crystal & symmetry & theory & result & experiment \\
\hline
Y3Cu5(041) surface & Cmcm & r2SCAN meta-GGA & work function φ 3.11 eV & - \\
rutile TiO2 & P42/mnm & G0W0 with the Bethe-Salpeter equation (from r²SCAN) & calculated optical gap E_opt from G_0W_0 plus the Bethe-Salpeter equation 3.17 eV; lowest G₀W₀-BSE excitation energy at Q = 0 3.17 eV; calculated Eb of the optical-gap exciton 0.22 eV & band gap = 3.0 eV (rutile) \\